Calculated properties

| Formula | System | Theory | Remark | Intrinsic-atomic-orbital (IAO) charge of Ge (ground state) [e] |
|---|---|---|---|---|
| Ge(001)–GeO2 interface | Ge atom (bonded to 1 O at 1.78 Å and 3 Ge at 2.47 to 2.54 Å; 1.5 Å from the defect's centre; 1.2 Å into the Ge from the interface) at an O vacancy (charge 0; 0.1 Å into the amorphous GeO2 from the interface) in a stack | HSE06 | one small model of the interface | 0.44 |